First-principles data

* Zn2SiSe4 (No. 227): optPBE-vdW formation energy -0.34 eV/atom
* BeCd3SeTe3 (No. 38): HSE06 formation energy -0.57 eV/atom
* CaTcF6 (R-3): PBEsol formation energy -2.70 eV/atom
* Co2GaGe (No. 225): HSE06 (remark: doubtful: it includes the strain energy of another functional's geometry) formation energy -0.10 eV/atom
* Pt3CuZn4 (No. 63): PBEsol formation energy -0.46 eV/atom
* Rb2NaAuH6 (No. 139): LDA (remark: doubtful: it includes the strain energy of another functional's geometry) formation energy -0.23 eV/atom
* Rb2CsNbO4 (No. 40): r²SCAN formation energy -2.35 eV/atom
* TiMo4 (No. 87): RPA@r2SCAN formation energy -0.10 eV/atom
* TaNiGa (F-43m): SevenNet-l3i5 (machine-learned potential) formation energy -0.26 eV/atom
* La3Sb2Te (No. 164): PBEsol formation energy -1.40 eV/atom
* ordered AlAs0.8Sb0.2 (No. 82): PET-MAD-S 1.6 (machine-learned potential) formation energy -0.53 eV/atom
* Nb3VS8 (No. 187): PBEsol (remark: doubtful: it includes the strain energy of another functional's geometry) formation energy -1.15 eV/atom
* ordered Hf1.5Ti2.5Zn (No. 38): PET-OMat-S (machine-learned potential) formation energy -0.05 eV/atom
* Nb3Cr3Ge2 (No. 155): MS-B86bl formation energy -0.14 eV/atom
* Ge2Bi2S5 (No. 8): HSE06 formation energy -0.22 eV/atom
* PbSn2ZnSe4 (No. 10): r²SCAN formation energy -0.44 eV/atom
* MoW2S8 (No. 164): HSE06+D3(BJ) (remark: doubtful: it includes the strain energy of another functional's geometry) formation energy -0.16 eV/atom
* Na2Hg2GeSn (P-6m2): PBEsol+SOC formation energy -0.17 eV/atom
* CaAl2ZrO6 (P4/mmm): PBEsol formation energy -2.99 eV/atom
* Hg3Mg5S7Se (No. 156): PBEsol formation energy -0.92 eV/atom
* U2NiCdSn2 (No. 187): PET-OMat-S (machine-learned potential) formation energy -0.03 eV/atom
* Pb2SnI6 (No. 166): r²SCAN (remark: doubtful: it includes the strain energy of another functional's geometry) formation energy -0.85 eV/atom
* Fe2CoNi3 (No. 10): LDA formation energy -0.03 eV/atom
* ScTi4Al5 (No. 123): r²SCAN (remark: doubtful: it includes the strain energy of another functional's geometry) formation energy -0.45 eV/atom